First-principles data

## diffusion of the pair of substitutional O and a vacancy on N sites along the (10-12) twin boundary in WC-type TaN
RPBE results
remark: not checked against measurements; not relaxed in its magnetic state
segregation energy from the same defect in bulk TaN (negative if bound): -2.82 eV